Simulation summary

DFT (r2SCAN) run on CuAuAs2Te2 (Cc), (112) surface finished: surface energy = 0.34 J/m^2
r2SCANh run on Ti₃SnO₇ (P2₁/m) finished: calculated lowest direct bandgap = 2.59 eV, calculated band gap in the presence of spin-orbit coupling = 2.40 eV, mass per unit volume = 4.75 g/cc, signed distance to the hull of all other phases (positive above) = 45 meV/atom
r2SCAN+U run on CuPdO₂ (P4₂/mmc) finished: bulk modulus = 171 GPa
Boltzmann equation in r2SCAN run on SrCa₂O₃ (P3̄m1) finished: ratio of coherence conductivity κc to total lattice thermal conductivity κL at 300 K (BTE with the r2SCAN functional) = 2.78 %, κph anisotropy ratio (max/min, 300 K, r2SCAN-BTE) = 1.15, r2SCAN BTE phonon thermal conductivity κph in the direction of poorest heat conduction at 300 K = 8.27 W m⁻¹ K⁻¹, r2SCAN BTE mode-averaged phonon linewidth normalized by frequency at 300 K = 2.12 %, average lattice thermal conductivity at 300 K from the Boltzmann transport equation with r2SCAN = 9.10 W m⁻¹ K⁻¹, r2SCAN orientationally averaged lattice thermal conductivity κ_lat for 20 nm grains at 300 K = 4.1 W m⁻¹ K⁻¹
r2SCAN+rVV10 run on Ge₇Se₈ (Amm2) finished: V/N = 26.7 A^3/atom
r2SCAN+U run on FePt₂TaO₈ (Immm) finished: net magnetization = 0.00 Bohr magnetons per atom
hybrid DFT (HSE06) run on GeNbCl5F3 (P-1) finished: calculated lowest direct bandgap = 2.33 eV
r2SCAN+rVV10 run on K2Te3 (Pnma) finished: net magnetization = 0.00 Bohr magnetons per atom